[r2SCAN ΔSCF on r2SCAN+rVV10 geometries] adsorbate-free Mo (110) facet, surface Mo atom (bonded to 10 Mo, and to Ni of the adsorbate; level with the adsorbate-free surface's top heavy atom) beside intact adsorbed NiCp2, adsorbed at a surface density of 0.89 × 10¹⁴ per cm² (remark: its lab check passed, but had no case like this; partly dissociated, with a bond stretched by over 18%; at best metastable, as a reacted form is lower): Mo 3d5/2 binding energy (referenced to the Fermi level, calibrated to one measured line) = 227.70 eV, Mo 3d5/2 core-level shift with respect to the substrate line = -0.19 eV, initial-state component of the Mo 3d5/2 binding energy shift with respect to the substrate line = -0.08 eV, final-state component of the Mo 3d5/2 CLS (referenced to the substrate line) = -0.11 eV
[RPBE ΔSCF on r2SCAN+rVV10 geometries] adsorbate-free Cu (111) facet, Mo atom (in Cl3Mo; bonded to 3 Cl, and to 4 Cu of the surface) of the adsorbed product of the step MoCl4* → MoCl3* + Cl* (earlier: MoCl5 dissociates at its bond to Cl), adsorbed at a surface density of 1.14 × 10¹⁴ per cm² (remark: its lab check passed, but had no case like this; its calibration, in a metal, may not carry over; the product may have lower forms; about the mean of a spin-split line; less sure for a transition metal in a compound): Mo 3d5/2 binding energy (referenced to the Fermi level, calibrated to one measured line) = 227.99 eV
[r2SCAN ΔSCF on r2SCAN+rVV10 geometries] W(110)-(2×1) with 0.5 ML of O in threefold hollow sites, Mo atom (in ClMoO2; bonded to 2 O and Cl, and to O and W of the surface) of the adsorbed product of the step MoO2Cl2 → MoO2Cl* + Cl*, adsorbed at a surface density of 0.88 × 10¹⁴ per cm² (remark: its lab check passed, but had no case like this; its calibration, in a metal, may not carry over; the product may have lower forms; less sure for a transition metal in a compound): Mo 3d5/2 binding energy (referenced to the Fermi level, calibrated to one measured line) = 229.48 eV
[LAK ΔSCF on r2SCAN geometries] monoclinic HfO2(010) between Mo(110) electrodes with 5.6 more O per nm², Mo atom (bonded to 1 O at 2.15 Å and 10 Mo at 2.56 to 3.19 Å; 2.2 Å from the defect's centre; in the electrode's outer plane) at an O vacancy (1.7 Å into the monoclinic HfO2(010) from the electrode's outer plane) in a stack (remark: atoms' shifts narrowly missed their lab check; one small model of the interface): Mo 3d5/2 BE (vs. E_F, calibrated to one measured line) = 227.94 eV, ΔE_B(Mo 3d) relative to the electrode-interior average without the defect = -0.24 eV
[PBEsol ΔSCF on r2SCAN+rVV10 geometries] bare Ir(111), Mo atom (in Cl4Mo; bonded to 4 Cl, and to 2 Ir of the surface) of the adsorbed product of the step MoCl5 → MoCl4* + Cl*, coverage 0.98 per nm² (remark: its lab check passed, but had no case like this; its calibration, in a metal, may not carry over; the product may have lower forms; about the mean of a spin-split line; less sure for a transition metal in a compound): Mo 3d5/2 binding energy (referenced to the Fermi level, calibrated to one measured line) = 228.70 eV
[PBEsol ΔSCF on r2SCAN+rVV10 geometries] hydroxylated hexagonal La2O3(0001) (10.0 OH/nm²), Mo atom (bonded to 6 F, and to O of the surface) of intact adsorbed MoF6, adsorbed at a surface density of 0.83 × 10¹⁴ per cm² (remark: its lab check passed, but had no case like this; one of several forms of this termination; the surface is metastable, as it has a lower form; its calibration, in a metal, may not carry over; a bond of the surface opens; a little less sure, as it converged slowly; less sure for a transition metal in a compound): Mo 3d5/2 binding energy (referenced to the vacuum level of the adsorbate-free surface, calibrated to one measured line) = 236.86 eV
[r2SCAN ΔSCF] amorphous Al2O3 capacitor with Mo(110) electrodes and 6.2 excess O atoms per nm², Mo atom (bonded to 1 O at 2.08 Å, 1 H at 2.13 Å and 6 Mo at 2.58 to 3.20 Å; bonded to the added H; in the electrode's outer plane) at H on O's site (1.0 Å outside the electrode's outer plane) in a stack (remark: atoms' shifts narrowly missed their lab check; one small model of the interface; the stack has a lower, rebuilt form): Mo 3d5/2 BE (vs. E_F, calibrated to one measured line) = 228.10 eV, ΔE_B(Mo 3d) relative to the electrode-interior average without the defect = 0.03 eV
[RPBE ΔSCF on r2SCAN+rVV10 geometries] clean (100) facet of the cubic polymorph of TaN (distorted structure), Mo atom (in Cl4MoO; bonded to O and 4 Cl, and to N and 2 Ta of the surface) of reacted MoOCl4 (split into Cl4Mo (on N and Ta) and O (on Ta)), adsorbed at a surface density of 0.65 × 10¹⁴ per cm² (remark: its lab check passed, but had no case like this; the thin slab distorts; the surface is metastable, as it has a lower form; the slab is probably too thin, so it may be 0.4 eV off; its calibration, in a metal, may not carry over; other products may be lower; less sure for a transition metal in a compound): Mo 3d5/2 binding energy (referenced to the Fermi level, calibrated to one measured line) = 228.42 eV
[RPBE ΔSCF on r2SCAN+rVV10 geometries] adsorbate-free Co (0001) facet, Mo atom (in C5MoO5; bonded to 5 C, and to 3 Co of the surface) of the adsorbed product of the step Mo(CO)6 → Mo(CO)5* + CO*, adsorbed at a surface density of 1.19 × 10¹⁴ per cm² (remark: its lab check passed, but had no case like this; its calibration, in a metal, may not carry over; the product may have lower forms; less sure for a transition metal in a compound): Mo 3d5/2 binding energy (referenced to the Fermi level, calibrated to one measured line) = 227.67 eV